Computed values

| formula | case | functional | remark | transition-state energy relative to the adsorbed products [eV] | overall energy barrier including desorption (largest rise from any state to a subsequent one) [eV] |
|---|---|---|---|---|---|
| (101) surface of α-cristobalite SiO2 with 4.9 Q³ silanols per nm² | reaction O-Mg(C5H5)* + N2H4 → O-Mg(NHNH2)* + CpH (co-reactant's ligand exchange; following O-H* + MgCp2 → O-Mg(C5H5)* + CpH; the grafted Mg is bonded to one O and one OH of the surface), 1.63 nm² supercell | HSE06-D3(BJ)//r²SCAN+rVV10 | r2SCAN+rVV10 missed its lab check on barriers; a lower path may exist; other bonds change too | 0.57 | 1.33 |